Simulation summary

formula & symmetry & theory & remark & formation energy [eV per atom] \\
\hline
trigonal ordered Ti₀.₅Zr₀.₅Se₀.₅Te₁.₅ & P3m1, No. 156 & HSE06 & doubtful: it includes the strain energy of another functional's geometry & -0.96 \\
orthorhombic Ag₄CuRh & Pmmm, No. 47 & HSE06 & - & 0.13 \\
tetragonal AlBa₃FO₄ & I4/mcm, No. 140 & SevenNet-0+D3(BJ) (machine-learned potential) & - & -3.10 \\
tetragonal Al₃Cu₄Ti & I4/mmm, No. 139 & HSE06 & doubtful: it relaxed to a cell whose proportions differ from the given one's by over 8% & -0.20 \\
monoclinic P₂SSe₂ & C2/m, No. 12 & HSE06+D3(BJ) & - & -0.03 \\
tetragonal ordered ZrIn₀.₅Al₀.₅ & P4/mmm, No. 123 & PBEsol & - & -0.44 \\
trigonal F₆LiTlZr & P312, No. 149 & r²SCAN & - & -3.38 \\
Ta3Cu2Al3 & P3m1 & PBEsol & - & -0.01 \\